First-principles data

compound & symmetry & theory & net magnetic moment [μB per atom] \\
\hline
Na$_{3}$VS$_{4}$ (sodium tetrathiovanadate) & I-43m, cubic & r2SCAN meta-GGA & 0.00 \\